{"compound": "non-crystalline SiO2 carrying 4.1 Si-CH3 terminations per nm² of surface", "system": "surface O atom (bonded to 2 Si; 2.8 Å below the adsorbate-free surface's top heavy atom) beside reacted ClF3 (split into ClF (with no bond to the surface), CH3F (with CH3 from the slab, with no bond to the surface) and F (on Si)), adsorption density 0.69 nm⁻²", "method": "r2SCAN on r2SCAN+rVV10 geometries", "remark": "one small patch, and a learned potential made the glass; other products may be lower", "Q_Bader of O (ground state) [e]": -1.63, "Bader charge on O in the core-hole state, including the charge of the hole [e]": -0.90}